Computed values

CsPO₃ (caesium metaphosphate) (Pnma, No. 62) was studied in r2SCAN+rVV10, where its density equals 3.71 g cm⁻³, its energy above the convex hull of competing phases equals 19 meV/atom and its atomisation energy per atom equals 5.05 eV/atom.

calcium lanthanum gallium oxide (CaLaGaO₄) (Cmc2₁, No. 36) was studied in r²SCAN, where its density equals 5.80 g cm⁻³, its energy above the convex hull of competing phases equals 59 meV/atom and its atomisation energy per atom equals 5.88 eV/atom.

Bi2 In2 Se2 Te3 (R-3m, No. 166) was studied in r2SCAN+rVV10, where its density equals 6.71 g cm⁻³, its energy above the convex hull of competing phases equals 29 meV/atom and its atomisation energy per atom equals 3.00 eV/atom.

B3 La1 Mg1 Si1 (I4/mmm, No. 139) was studied in r²SCAN, where its density equals 4.21 g cm⁻³, its atomisation energy per atom equals 5.37 eV/atom and its Fermi-level density of states equals 0.126 per eV per atom.

Within r²SCAN, hexagonal rubidium hexafluorogermanate (P6₃mc, No. 186) is found to have a density of 4.05 g cm⁻³, an energy above the convex hull of competing phases of -63 meV/atom and an atomisation energy per atom of 4.19 eV/atom.

ruthenium beryllium oxide (Ru₂BeO) (P3m1, No. 156) (no spin) was studied in r²SCAN, where its density equals 9.02 g cm⁻³, its atomisation energy per atom equals 6.14 eV/atom and its Fermi-level density of states equals 0.398 per eV per atom.

TiAl3-type Pd₃Tl (I4/mmm, No. 139) was studied in r²SCAN, where its density equals 13.16 g cm⁻³, its energy above the convex hull of competing phases equals 6 meV/atom, its atomisation energy per atom equals 3.84 eV/atom and its Fermi-level density of states equals 0.33 per eV per atom.

Within r2SCAN+D4, mercury tantalum selenide (Hg₃Ta₂Se₄) (R-3m, No. 166) is found to have a density of 9.73 g cm⁻³ and an energy above the convex hull of competing phases of 6 meV/atom.

Ti₅AlC₃H (R3m, No. 160) was studied in r2SCAN+rVV10, where its density equals 4.37 g cm⁻³, its atomisation energy per atom equals 6.22 eV/atom and its Fermi-level density of states equals 0.458 per eV per atom.

monoclinic sodium metathioantimonite (C2/c, No. 15) was studied in rev-vdW-DF2, where its density equals 3.65 g cm⁻³ and its energy above the convex hull of competing phases equals -59 meV/atom. In the lab, NaSbS2 (β, NaCl type, high-temperature modification, Fm-3m) shows a density of 3.6 g/cm³ (X-ray density).

the Pt-Cu-Ga compound Pt₂CuGa (P4/mmm, No. 123) was studied in r²SCAN, where its density equals 15.54 g cm⁻³, its atomisation energy per atom equals 4.98 eV/atom and its Fermi-level density of states equals 0.221 per eV per atom.

copper indium sulfide (CuIn₅S₈) (F-43m, No. 216) was studied in r²SCAN, where its density equals 4.81 g cm⁻³, its energy above the convex hull of competing phases equals -7 meV/atom and its atomisation energy per atom equals 3.56 eV/atom. In the lab, Cu0.5In2.5S4 (alloy, spinel, Fd-3m) shows a density of 4.85 g/cm³ (X-ray density).

Within r2SCAN+rVV10, ilmenite CdTiO3 (R-3) is found to have a density of 5.91 g cm⁻³, an energy above the convex hull of competing phases of -31 meV/atom and an atomisation energy per atom of 5.56 eV/atom. Experiment gives it a density of 5.8 g/cm³ (ilmenite).

TaBO₄ (tantalum orthoborate) (I4₁/a, No. 88) was studied in r²SCAN, where its density equals 8.71 g cm⁻³, its energy above the convex hull of competing phases equals 208 meV/atom and its atomisation energy per atom equals 6.97 eV/atom. Experiment gives TaBO4 (behierite, I41/amd) a density of 7.86 g/cm³.

copper antimonide (Cu₇Sb) (P-6m2, No. 187) was studied in r²SCAN, where its density equals 9.15 g cm⁻³, its energy above the convex hull of competing phases equals 80 meV/atom, its atomisation energy per atom equals 3.65 eV/atom and its Fermi-level density of states equals 0.31 per eV per atom.

Within r²SCAN, ordered Cs₂Te₀.₅S₂.₅ (P1, No. 1) is found to have a density of 3.75 g cm⁻³, an energy above the convex hull of competing phases of 0 meV/atom and an atomisation energy per atom of 2.98 eV/atom.